## AgTe2 (P21/c, #14)
r²SCAN+rVV10 results
volume: 27.6 Å³ per atom

## Gd2SnO2Cl4 (P4mm, #99)
r²SCAN+rVV10 results
volume: 22.0 Å³ per atom